DFT results

| formula | space group | case | theory | remark | result |
|---|---|---|---|---|---|
| cubic AlPt3 | Pm-3m, #221 | point defect Be_Al, 1-in-8 replacement | r2SCAN-L | - | D(E) averaged from about 0.4 eV below to about 0.4 eV above E_F 0.651 states/eV per atom |
| tetragonal NiNb4As | P4/mcc, #124 | - | PBEsol | - | D(E) averaged from about 0.4 eV below to about 0.4 eV above E_F 0.873 states/eV per atom |
| cubic AlCu4Sc | F-43m, #216 | point defect Si_Al, 1-in-4 replacement | r2SCAN | - | D(E) averaged from about 0.4 eV below to about 0.4 eV above E_F 0.261 states/eV per atom |
| B1 indium phosphide | - | point defect Te_In, 1-in-27 replacement | PBEsol | doubtful | D(E) averaged from about 0.4 eV below to about 0.4 eV above E_F 0.394 states/eV per atom |
| CaB2NbO6 | R-3 | - | PBEsol | - | D(E) averaged from about 0.4 eV below to about 0.4 eV above E_F 0.677 states/eV per atom |
| tetragonal Ir3Ru | P4/mmm, #123 | point defect Au_Ir (next to 8 Ir and 4 Ru), 1-in-24 replacement | HSEsol | - | D(E) averaged from about 0.4 eV below to about 0.4 eV above E_F 0.731 states/eV per atom |
| orthorhombic SnGaIrCa | Cmc21, #36 | point defect Zn_Sn, 1-in-8 replacement | PBEsol | - | D(E) averaged from about 0.4 eV below to about 0.4 eV above E_F 0.463 states/eV per atom |
| ZnTi3C2 MAX phase | - | - | r2SCAN+D3(BJ)-ATM | - | D(E) averaged from about 0.4 eV below to about 0.4 eV above E_F 0.429 states/eV per atom |
| tetragonal ScY4Se4 | I4/m, #87 | - | r2SCAN | - | D(E) averaged from about 0.4 eV below to about 0.4 eV above E_F 0.633 states/eV per atom |
| YCu6O8 | Fm-3m | neutral Y vacancy, 60-atom cell | PBEsol | - | D(E) averaged from about 0.4 eV below to about 0.4 eV above E_F 0.508 states/eV per atom |
| 1T-zirconium ditelluride | - | - | HSE06+D3(BJ) | - | D(E) averaged from about 0.4 eV below to about 0.4 eV above E_F 0.171 states/eV per atom |
| La3Pt4ZnCd3 | Cm | - | r2SCAN | - | D(E) averaged from about 0.4 eV below to about 0.4 eV above E_F 0.515 states/eV per atom; alloy formation enthalpy from the Immm parent compounds La3Pt4Zn4 and La3Pt4Cd4 4.155 meV/atom |
| hexagonal W2Hf2C3Si | P63/mmc, #194 | point defect Nb_W, 8.33% Nb doping | MS-B86bl | - | D(E) averaged from about 0.4 eV below to about 0.4 eV above E_F 0.342 states/eV per atom |
| FeIr2Al4 | P4/mmm | - | r2SCAN | - | D(E) averaged from about 0.4 eV below to about 0.4 eV above E_F 0.292 states/eV per atom |
| cubic InAuMg | F-43m, #216 | point defect Cd_In, 1-in-16 replacement | optB88-vdW | doubtful | D(E) averaged from about 0.4 eV below to about 0.4 eV above E_F 0.428 states/eV per atom |
| cubic CuAu3 | Pm-3m, #221 | point defect Ta_Cu, 1-in-8 replacement | optPBE-vdW | - | D(E) averaged from about 0.4 eV below to about 0.4 eV above E_F 0.420 states/eV per atom |
| Nb2MoCu | P4/mmm | - | r2SCAN+D3(BJ)-ATM | - | D(E) averaged from about 0.4 eV below to about 0.4 eV above E_F 0.724 states/eV per atom |
| cubic VScF6 | Fm-3m, #225 | point defect Sc_i^{0}, calculated in a cell of 32 atoms | PBEsol | - | D(E) averaged from about 0.4 eV below to about 0.4 eV above E_F 0.508 states/eV per atom; spin polarization P close to the Fermi level 98.73 %; net spin magnetisation per cell 11 μB; maximum atom-resolved spin moment 2.020 μB |
| tetragonal In5ZnCa | P4/mmm, #123 | point defect Y_Ca, 1-in-4 replacement | HSE06 | - | D(E) averaged from about 0.4 eV below to about 0.4 eV above E_F 0.349 states/eV per atom |
| tetragonal BiCoLa2Ca | P4/mmm, #123 | point defect Bi_i^{0}, calculated in a cell of 30 atoms | rMS-RPBEl | - | D(E) averaged from about 0.4 eV below to about 0.4 eV above E_F 0.602 states/eV per atom |
| hexagonal CoZr5Sb3 | P63/mcm, #193 | - | PBEsol | - | D(E) averaged from about 0.4 eV below to about 0.4 eV above E_F 0.711 states/eV per atom |
| triclinic Pd5Pt4Ge4 | P-1, #2 | point defect V_Pt^{0}, calculated in a cell of 26 atoms | HSE06 | - | D(E) averaged from about 0.4 eV below to about 0.4 eV above E_F 0.256 states/eV per atom |
| hexagonal Mo2WZrS8 | P-6m2, #187 | point defect V_Mo^{0}, calculated in a cell of 36 atoms | HISS+SOC | - | D(E) averaged from about 0.4 eV below to about 0.4 eV above E_F 0.100 states/eV per atom |
| cubic V2FeO4 | Fd-3m, #227 | point defect Cd_V, 1-in-8 replacement | PBEsol | - | D(E) averaged from about 0.4 eV below to about 0.4 eV above E_F 0.692 states/eV per atom; spin polarization P close to the Fermi level -91.22 %; net spin magnetisation per cell 3 μB; maximum atom-resolved spin moment 3.198 μB |
| RuRh2 | P-3m1 | neutral N interstitial, 27-atom cell | PBEsol | - | D(E) averaged from about 0.4 eV below to about 0.4 eV above E_F 1.047 states/eV per atom |
| tetragonal Pb2Ru | P4/mmm, #123 | - | optB86b-vdW | - | D(E) averaged from about 0.4 eV below to about 0.4 eV above E_F 1.013 states/eV per atom |
| hexagonal Ti3HfC2 | P63/mmc, #194 | point defect V_Hf^{0}, calculated in a cell of 48 atoms | PBEsol | - | D(E) averaged from about 0.4 eV below to about 0.4 eV above E_F 0.648 states/eV per atom |
| tetragonal Al5Cu2CoRu2 | P4mm, #99 | - | PBEsol | - | D(E) averaged from about 0.4 eV below to about 0.4 eV above E_F 0.431 states/eV per atom; spin polarization P close to the Fermi level 0.47 %; maximum atom-resolved spin moment 0.226 μB |
| tetragonal Cu4La2Ge3As | P4mm, #99 | - | r2SCAN | - | D(E) averaged from about 0.4 eV below to about 0.4 eV above E_F 0.212 states/eV per atom |
| orthorhombic PdPt2Fe6Mn3 | Pmm2, #25 | point defect Au_Pt (next to 6 Fe, 6 Mn, 1 Pd and 1 Pt), 1-in-4 replacement | MGGAC | - | D(E) averaged from about 0.4 eV below to about 0.4 eV above E_F 0.580 states/eV per atom; spin polarization P close to the Fermi level -51.32 %; net spin magnetisation per cell 60.78 μB; maximum atom-resolved spin moment 3.966 μB |
| HfTa2C2 | Immm | neutral Ta vacancy, 35-atom cell | r2SCAN | - | D(E) averaged from about 0.4 eV below to about 0.4 eV above E_F 0.327 states/eV per atom |
| Mo6PtGa | Pm-3 | neutral Ga vacancy, 32-atom cell | AM05 | - | D(E) averaged from about 0.4 eV below to about 0.4 eV above E_F 0.819 states/eV per atom |